α-cristobalite SiO2(101) with 4.9 single silanols per nm², reaction O-Pd(acac)* + N2H4 → O-Pd(NHNH2)* + Hacac (co-reactant's ligand exchange; following O-H* + Pd(acac)2 → O-Pd(acac)* + Hacac; the grafted Pd is bonded to one O and one OH of the surface), 1.63 nm² cell by r2SCAN+rVV10 (remark: not checked against measurements) → energy of reaction ΔE_r (reactants and products both separated) 0.96 eV, energy of the separated products relative to the separated reactants for the best site identified 0.29 eV, reaction energy from isolated reactants to adsorbed products (before desorption) -0.19 eV, desorption energy of the gas-phase product 1.15 eV
c-[C(C(CH2)(CH3))CHCHC(CH3)(O)CHCH]* + O* → c-[C(C(CH)(CH3))CHCHC(CH3)(O)CHCH]* + OH* on Ru(10-11) by RPBE//rev-vdW-DF2 (remark: not checked against measurements) → ΔE_rxn (species adsorbed separately) 0.45 eV